First-principles data

Crystal & Symmetry & Case & Functional & Remark & Result \\
\hline
Ti$_{4}$CoAl$_{3}$ & Cm, monoclinic & -0.5% biaxial strain in the (001) plane & HSE06 & - & DOS within ~0.2 eV of E$_{F}$ 0.516 states/eV per atom; strain energy per atom 0.409 meV per atom; mean biaxial stress (tension positive) -0.870 GPa \\
Lu6Bi2O & Fm-3m & - & PBEsol & - & DOS within ~0.2 eV of E$_{F}$ 1.101 states/eV per atom \\
Ti$_{4}$O$_{5}$ & I4/m, tetragonal & -1% biaxial strain in the (001) plane & r2SCAN & - & DOS within ~0.2 eV of E$_{F}$ 0.397 states/eV per atom; strain energy per atom 3.145 meV per atom; mean biaxial stress (tension positive) -5.234 GPa \\
Hf2CrZn & P4/mmm & on the lattice of Ti2CrZn & PBEsol & - & DOS within ~0.2 eV of E$_{F}$ 0.863 states/eV per atom; avg. Fermi velocity v$_{F}$ 3.501 10⁵ m/s; Voigt–Reuss–Hill shear modulus 72.43 GPa; Hill-averaged Young's modulus 198.0 GPa; C11 353.5 GPa; C12 216.1 GPa \\
InCoS$_{2}$ & P6$_{3}$/mmc, hexagonal & - & LDA & - & DOS within ~0.2 eV of E$_{F}$ 0.572 states/eV per atom \\
Nb3Mo5 & P4/mmm & - & r2SCAN+SOC & - & DOS within ~0.2 eV of E$_{F}$ 0.475 states/eV per atom \\
Fe2Ir & Cmcm & - & PBEsol & not the ground state & DOS within ~0.2 eV of E$_{F}$ 1.217 states/eV per atom; largest local spin magnetic moment μ$_{spin}$ 0.000 μ_B \\
YAu$_{3}$B$_{2}$ & P6/mmm, hexagonal & - & r2SCAN & - & DOS within ~0.2 eV of E$_{F}$ 0.517 states/eV per atom; Voigt–Reuss–Hill shear modulus 47.34 GPa; Hill-averaged Young's modulus 129.1 GPa; C11 205.8 GPa; C12 126.1 GPa; C13 133.5 GPa \\
Pb$_{2}$CoSbO$_{6}$ & Fm-3m, cubic & - & LDA & - & DOS within ~0.2 eV of E$_{F}$ 0.595 states/eV per atom; spin polarisation of the electronic states near the Fermi level -76.98 %; largest local spin magnetic moment μ$_{spin}$ 2.718 μ_B \\
Pb$_{2}$MgZnSe$_{4}$ & Pmmm, orthorhombic & - & HSEsol & - & DOS within ~0.2 eV of E$_{F}$ 0.089 states/eV per atom \\
Zr$_{3}$AlN & Cmcm, orthorhombic & - & r2SCAN+rVV10 & - & DOS within ~0.2 eV of E$_{F}$ 0.525 states/eV per atom \\
Sc3HfN4 & Cmmm & - & PBEsol & - & DOS within ~0.2 eV of E$_{F}$ 0.140 states/eV per atom \\
Nb2CSe2 & R-3m & - & r2SCAN+D3(BJ) & doubtful: the average over energy may be far from the value at the Fermi level itself, and can even change the other way & DOS within ~0.2 eV of E$_{F}$ 0.217 states/eV per atom \\
TiMo$_{5}$Ir$_{2}$ & P-4m2, tetragonal & - & r2SCAN & - & DOS within ~0.2 eV of E$_{F}$ 0.932 states/eV per atom \\
Sn$_{5}$C$_{4}$O & Immm, orthorhombic & +3% biaxial strain in the (001) plane, other dimensions held & r2SCAN & - & DOS within ~0.2 eV of E$_{F}$ 0.156 states/eV per atom; mean biaxial stress (tension positive) 9.651 GPa \\
ScCo$_{2}$Ga$_{2}$ & I4/mmm, tetragonal & on the lattice of YCo2Ga2 & r2SCAN & - & DOS within ~0.2 eV of E$_{F}$ 0.555 states/eV per atom \\
Ca$_{3}$CoO & Pm-3m, cubic & - & r2SCAN-L & - & DOS within ~0.2 eV of E$_{F}$ 0.509 states/eV per atom; spin polarisation of the electronic states near the Fermi level -1.48 %; largest local spin magnetic moment μ$_{spin}$ 1.706 μ_B \\
Pt$_{2}$In & P6$_{3}$/mmc, hexagonal & - & HSE06 & - & DOS within ~0.2 eV of E$_{F}$ 0.201 states/eV per atom \\
AsSe$_{2}$ & R-3m, rhombohedral & - & HSE06+D3(BJ) & - & DOS within ~0.2 eV of E$_{F}$ 0.395 states/eV per atom \\
MnCo$_{2}$Pd & P3m1, trigonal & - & PBEsol+SOC & - & DOS within ~0.2 eV of E$_{F}$ 1.160 states/eV per atom; largest local spin magnetic moment μ$_{spin}$ 3.232 μ_B; maximum absolute m$_{orb}$ over all atomic sites 0.108 μ_B \\
Fe$_{5}$CoPd$_{4}$ & Cmmm, orthorhombic & - & PBEsol & - & DOS within ~0.2 eV of E$_{F}$ 0.771 states/eV per atom; spin polarisation of the electronic states near the Fermi level -61.05 %; largest local spin magnetic moment μ$_{spin}$ 2.883 μ_B \\
YbPd$_{5}$Al$_{2}$ & I4/mmm, tetragonal & - & PBEsol+SOC & doubtful & DOS within ~0.2 eV of E$_{F}$ 0.352 states/eV per atom \\
SrFeAl$_{2}$ & Cmcm, orthorhombic & - & SCAN+rVV10 & not the ground state & DOS within ~0.2 eV of E$_{F}$ 0.523 states/eV per atom; spin polarisation of the electronic states near the Fermi level -6.89 %; largest local spin magnetic moment μ$_{spin}$ 2.338 μ_B \\
PtB & I4/mmm, tetragonal & +5.4% shear strain between [110] and [001] & r2SCAN & - & DOS within ~0.2 eV of E$_{F}$ 0.093 states/eV per atom; strain energy per atom 7.518 meV per atom; σ$_{shear}$ 3.253 GPa \\
Ga$_{4}$SSe$_{5}$ & C2/m, monoclinic & on the lattice of In4SSe5 & r2SCAN-L & - & DOS within ~0.2 eV of E$_{F}$ 0.110 states/eV per atom \\
CoB & P-6m2, hexagonal & - & PBEsol+SOC & - & DOS within ~0.2 eV of E$_{F}$ 0.420 states/eV per atom \\
LuNb$_{2}$Al$_{4}$ & I4/mmm, tetragonal & +3% biaxial strain in the (001) plane & HSE06 & - & DOS within ~0.2 eV of E$_{F}$ 0.406 states/eV per atom; strain energy per atom 26.89 meV per atom; mean biaxial stress (tension positive) 7.292 GPa \\
Ti3Mo4 & I4/mmm & +1.6% biaxial strain in the (001) plane & PBEsol & - & DOS within ~0.2 eV of E$_{F}$ 1.105 states/eV per atom; strain energy per atom 8.327 meV per atom; mean biaxial stress (tension positive) 5.359 GPa \\
Ti$_{2}$VPtN & P4/mmm, tetragonal & -1.5% biaxial strain in the (110) plane, other dimensions held & vdW-DF-C09 & - & DOS within ~0.2 eV of E$_{F}$ 0.650 states/eV per atom; strain energy per atom 10.77 meV per atom; mean biaxial stress (tension positive) -9.339 GPa \\
Ca$_{2}$Mo$_{2}$NO$_{5}$ & P4/mmm, tetragonal & on the lattice of Sr2Mo2NO5 & HSE06 & - & DOS within ~0.2 eV of E$_{F}$ 0.192 states/eV per atom \\
HfRu2Cu & P4/mmm & at 12 GPa & r2SCAN & - & DOS within ~0.2 eV of E$_{F}$ 0.996 states/eV per atom \\
MgHf$_{2}$Ni$_{4}$Al & P-3m1, trigonal & +1% biaxial strain in the (10-10) plane & mBEEF & - & DOS within ~0.2 eV of E$_{F}$ 0.594 states/eV per atom \\